Simulation summary

bimolecular gas-phase exchange SiH₃N(CH₃)₂ + SiCl(CH₃)₃ → SiH₂ClN(CH₃)₂ + SiH(CH₃)₃ | ωB97X-D3(BJ) | entropy change of the reaction at 298 K and 1 bar: -5.0 J/(mol K) | zero-point vibrational energy contribution to the heat of reaction: 2.7 kJ mol⁻¹
B3 (zinc blende) Al₀.₇₅Sc₀.₂₅N with 8.33% of the anion sites substituted by As, stress-free, one quasi-random Al36Sc12N44As4 cell | PBEsol (remark: not checked against measurements) | unit-cell dimension a: 4.581 angstrom
rutile tin(IV) oxide, In–N defect pair (In_Sn–N_O), charge +4, C1 symmetry, local vibrational mode: the 2nd highest of 4, mainly a stretch of O-N | HSE06 at r2SCAN's lattice (remark: its lab check passed, but had no case like this) | harmonic vibrational frequency: 1281 cm⁻¹
gaseous CI4, name: tetraiodomethane | binary-encounter-Bethe (BEB) theory on G0W0 levels//ωB97X-D3(BJ) (remark: not checked against measurements) | 10 eV total electron ionisation (EI) cross-section: 0.487 Å² | 12 eV total electron ionisation (EI) cross-section: 3.36 Å² | 15 eV total electron ionisation (EI) cross-section: 7.93 Å² | 20 eV total electron ionisation (EI) cross-section: 14.0 Å² | 30 eV total electron ionisation (EI) cross-section: 20.8 Å² | 50 eV total electron ionisation (EI) cross-section: 24.3 Å²
gaseous MoMeCl3, name: trichloro(methyl)molybdenum | G0W0@ωB97X-D3(BJ)//ωB97X-D3(BJ) (remark: not checked against measurements) | binding energy of occupied level 7, counted from the highest, with levels of like energy grouped: 12.7 eV | binding energy of occupied level 8, counted from the highest, with levels of like energy grouped: 13.1 eV | binding energy of occupied level 9, counted from the highest, with levels of like energy grouped: 13.6 eV | binding energy of occupied level 10, counted from the highest, with levels of like energy grouped: 13.8 eV | binding energy of occupied level 11, counted from the highest, with levels of like energy grouped: 14.9 eV | binding energy of occupied level 12, counted from the highest, with levels of like energy grouped: 22.6 eV
amorphous In-Ga-Zn-O (In:Ga:Zn = 2:3:1), Ga atom (bonded to 4 O at 1.82 to 1.88 Å) (the higher in coupling of 2 such), defect-free, quenched sample 8 | LAK on r2SCAN geometries (remark: such values missed their lab check; a learned potential made the glass) | ⁷¹Ga quadrupolar coupling constant C_Q: 14.6 MHz
monoclinic HfO2 (P21/c), Hg on Hf's site, charge -3, spin 1/2, about C1 symmetry, nucleus: O with 2 Hf at 1.93 to 2.02 Å and 1 Hg at 2.31 Å, 2.31 Å from the atom with the most spin | HSE06 (remark: this charge is never the stable one) | isotropic hyperfine parameter a for ¹⁷O: -77.5 MHz | anisotropic part b of the ¹⁷O hyperfine interaction (A∥ = a_iso + 2b): -6.26 MHz | ¹⁷O CQ: -0.75 MHz | electric field gradient asymmetry parameter: 0.87 | Voronoi spin population of the atom: 0.056 electrons | spin-up minus spin-down s occupation in the atom's PAW sphere: 0.009 electrons
pristine Ta(110), surface Ta atom (bonded to 10 Ta, and to Si of the adsorbate; level with the adsorbate-free surface's top heavy atom) beside the adsorbed product of the step SiHMe3 → SiMe3* + H*, coverage 0.81 per nm² | r2SCAN ΔSCF on r2SCAN+rVV10 geometries (remark: its lab check passed, but had no case like this; the product may have lower forms) | BE(Ta 4f7/2) relative to the Fermi edge with single-line experimental calibration: 21.91 eV | Ta 4f7/2 relative binding energy (substrate line set to zero): 0.34 eV | initial-state component of the Ta 4f7/2 binding energy shift with respect to the substrate line: 0.41 eV | relaxation contribution to the Ta 4f7/2 chemical shift with respect to the substrate peak: -0.07 eV
Ni on W's site beside a vacancy of S in free-standing monolayer 2H-WS2 | r2SCAN+rVV10 (remark: not checked against measurements) | E_bind (energy cost of separating the pair) for neutral defects: 1.79 eV
reaction Ir(C2H4)2(Cp)* → Ir(C2H4)2* + (Cp)* on Ir(211) precovered with 7.7 NH per nm², 1.82 nm² cell | r2SCAN+rVV10//rev-vdW-DF2 (remark: the same calculation in rev-vdW-DF2 missed its lab check on clean surfaces' barriers; an adsorbate's ring lies on the surface, and has nearly left its metal) | reaction barrier measured from the adsorbed reactant: 0.19 eV
clean β-Ga₂O₃(010) slab, surface Ga atom (bonded to H and 3 O; 0.1 Å above the adsorbate-free surface's top heavy atom) beside the adsorbed product of the step H2 → H* + H* (H2 dissociates at a bond to H), coverage 0.73 per nm² | r2SCAN ΔSCF on r2SCAN+rVV10 geometries (remark: its lab check passed, but had no case like this; the surface is metastable, as it has a lower form; its calibration, in a metal, may not carry over; the product may have lower forms) | Ga 2p3/2 binding energy (referenced to the vacuum level of the adsorbate-free surface, calibrated to one measured line): 1123.20 eV
(2×1)-reconstructed Ge(100) surface with one Ge–OH and one Ge–H per dimer, all Ge–OH on the same side of the row, I atom (in HISi; bonded to Si) of reacted SiH2I2 (split into H3IO2Si (with H2O2 from the slab, with no bond to the surface), H (on Ge) and I (on Ge)), coverage 0.78 per nm² | PBEsol ΔSCF on r2SCAN+rVV10 geometries (remark: its lab check passed, but had no case like this; other products may be lower) | I 3d5/2 binding energy (referenced to the vacuum level of the adsorbate-free surface, calibrated to one measured line): 624.83 eV
formation of CH₃* and OH* from CH₃OH* on molybdenum (110) precovered with N(CH₃)₂ at an areal density of 4.5 × 10¹⁴ cm⁻², 1.12 nm² cell | rev-vdW-DF2 (remark: this method missed its lab check on clean surfaces' barriers; the layer rearranges into a higher form than its reference, and a lower one may exist; only an estimate, as no saddle converged; it binds differently on the clean surface) | TS energy shift, covered minus clean surface, gas-referenced: 0.42 eV
complex of Zr_Mo and a nearby H adatom in unsupported monolayer 2H-MoSe₂ | HSE06 (remark: the same atoms are lower as another defect; not checked against measurements) | E_bind (energy cost of separating the pair) for neutral defects: 1.41 eV
β-Si₃N₄(101̄0) surface terminated with 4.5 NH₂ and 4.5 NH per nm², band of the rock of CH3 bonded to N (the highest in wavenumber of 3 such; 3 modes per cell) at the reacting site after the step N-H* + Hf(NMe2)4 → N-Hf(NMe2)3* + HNMe2, 1.3 nm² cell | PBEsol (remark: not checked against measurements; the product may have lower forms) | surface-normal component of the infrared intensity per cell: 23 km/mol
amorphous In-Ga oxide (In:Ga = 1:2), O atom (bonded to 2 In and 1 Ga; 3.12 Å from the defect) at an O vacancy (charge 0; the missing O was bonded to 1 In and 2 Ga; nearest metals Ga at 1.5 Å, In at 1.9 Å, Ga at 2.4 Å, In at 3.2 Å and Ga at 3.6 Å) | r2SCAN (remark: not checked against measurements; a learned potential made the glass; with the core hole its sign may differ) | O 1s binding energy shift without final-state effects, relative to the O average in the defect-free film: -0.33 eV | O 1s BE shift (initial state only, same atom, defective minus pristine): -0.07 eV